{"compound": "zinc-blende GaSb", "space_group": "F-43m", "system": "(110) surface, 8.6 Å film", "method": "DFT (PBEsol)", "ionisation energy [eV]": 4.56, "expt.": "ionisation energy 4.76 eV (single crystal, (110) face, photoelectric threshold)"}
{"compound": "Ti3C2F", "space_group": "P-4m2, tetragonal", "system": "substitutional nitrogen on the carbon site, x_N = 12.5%", "method": "DFT (PBEsol)", "density of states within about 0.4 eV of the Fermi energy [states/eV per atom]": 0.711}